Computed values

## orthorhombic HfO2 (hafnium oxide) (Pca21), Zr–Ta complex (Zr(Hf)–Ta(Hf)), charge 0, spin 1/2, about C1 symmetry, nucleus: Hf with 7 O at 2.04 to 2.25 Å, 3.52 Å from the atom with the most spin
HSE06 results
remark: hardly checked against measurements for such a metal; the electron may be partly the host's own; the isotropic part lacks core polarization
A_iso(¹⁷⁷Hf): 10.2 MHz
dipolar ¹⁷⁷Hf hyperfine coupling constant T (A∥ = a_iso + 2T): -0.30 MHz